First-principles data

Compound  Symmetry  Method  Result
SrCuGaAl  R3m  r2SCAN meta-GGA  interband ε2 (3 eV) 9.3; interband ε2 (5 eV) 5.8
Pt-Cu-Zn-Ga compound PtCuZnGa  F-43m  r2SCAN meta-GGA  interband ε2 (3 eV) 11; interband ε2 (5 eV) 6.9
Ca2IrPt3Si4 (calcium iridium platinum silicide)  P-4m2  r2SCAN meta-GGA  interband ε2 (3 eV) 7.8; interband ε2 (5 eV) 6.6
Sr2Au4Zn3Ge  P-4m2  r2SCAN meta-GGA  interband ε2 (0.5 eV) 89; interband ε2 (0.75 eV) 64; interband ε2 (1 eV) 44; interband ε2 (1.25 eV) 37; interband ε2 (1.5 eV) 35; interband ε2 (2 eV) 18
Sc-Ti-Cu compound Sc5TiCu6  Immm  r2SCAN meta-GGA  interband ε2 (0.5 eV) 91; interband ε2 (0.75 eV) 44; interband ε2 (1 eV) 20; interband ε2 (1.25 eV) 13; interband ε2 (1.5 eV) 11; interband ε2 (2 eV) 8.3
Zr-Pt compound Zr5Pt  Cm  r2SCAN meta-GGA  interband ε2 (3 eV) 16; interband ε2 (5 eV) 8.8
Sr2Pt4ZnAs3 (strontium platinum zinc arsenide)  P-4m2  r2SCAN meta-GGA  interband ε2 (3 eV) 7.9; interband ε2 (5 eV) 5.4
Ti-Ni-Ru compound Ti8Ni3Ru  P4/mmm  r2SCAN meta-GGA  interband ε2 (3 eV) 18; interband ε2 (5 eV) 9.5
La2Ga5Al3  Ibam  r2SCAN meta-GGA  interband ε2 (0.5 eV) 84; interband ε2 (0.75 eV) 66; interband ε2 (1 eV) 51; interband ε2 (1.25 eV) 43; interband ε2 (1.5 eV) 38; interband ε2 (2 eV) 28
Ta-Nb-Tc compound Ta4Nb4Tc  I4/mmm  r2SCAN meta-GGA  interband ε2 (0.5 eV) 111; interband ε2 (0.75 eV) 54; interband ε2 (1 eV) 25; interband ε2 (1.25 eV) 18; interband ε2 (1.5 eV) 17; interband ε2 (2 eV) 20
CaPdGaGe2 (calcium palladium gallium germanide)  I4mm  r2SCAN meta-GGA  interband ε2 (3 eV) 13; interband ε2 (5 eV) 6.8
Ba2PdPt4Ge3  P-4m2  r2SCAN meta-GGA  interband ε2 (3 eV) 7.9; interband ε2 (5 eV) 6.6
Ag5AuTe6 (silver gold telluride)  C2/m  r2SCAN+rVV10  interband ε2 (3 eV) 6.2; interband ε2 (5 eV) 6.3
YPt3Ga3  R-3  r2SCAN meta-GGA  interband ε2 (0.5 eV) 19; interband ε2 (0.75 eV) 32; interband ε2 (1 eV) 23; interband ε2 (1.25 eV) 25; interband ε2 (1.5 eV) 28; interband ε2 (2 eV) 24
GaSc2C MAX phase  -  r2SCAN meta-GGA  interband ε2 (3 eV) 7.0; interband ε2 (5 eV) 8.1
Sr-Pt-Sn compound Sr2Pt3Sn  R-3m  r2SCAN meta-GGA  interband ε2 (3 eV) 6.5; interband ε2 (5 eV) 5.3
Hf-Zr-Pd compound Hf2ZrPd9  P4/mmm  r2SCAN meta-GGA  interband ε2 (3 eV) 24; interband ε2 (5 eV) 8.6
Ca2Ni4SnGe3 (calcium nickel tin germanide)  P-4m2  r2SCAN meta-GGA  interband ε2 (3 eV) 7.6; interband ε2 (5 eV) 7.1
Mg-Au-Zn compound MgAu4Zn2  I4/mmm  r2SCAN meta-GGA  interband ε2 (3 eV) 5.4; interband ε2 (5 eV) 3.9
Cu-Zn-Ga compound Cu3ZnGa  Cmcm  r2SCAN meta-GGA  interband ε2 (3 eV) 12; interband ε2 (5 eV) 6.3
Ca-Ni-Ga compound CaNiGa  P4/nmm  r2SCAN meta-GGA  interband ε2 (0.5 eV) 41; interband ε2 (0.75 eV) 26; interband ε2 (1 eV) 27; interband ε2 (1.25 eV) 17; interband ε2 (1.5 eV) 16; interband ε2 (2 eV) 11
Hf-Rh-Zn compound HfRhZn3  P21/m  r2SCAN meta-GGA  interband ε2 (0.5 eV) 33; interband ε2 (0.75 eV) 30; interband ε2 (1 eV) 38; interband ε2 (1.25 eV) 38; interband ε2 (1.5 eV) 34; interband ε2 (2 eV) 24
V4BC2  Cmcm  r2SCAN meta-GGA  interband ε2 (3 eV) 17; interband ε2 (5 eV) 12
VMoGaC (vanadium molybdenum gallium carbide)  P-6m2  r2SCAN meta-GGA  interband ε2 (3 eV) 17; interband ε2 (5 eV) 12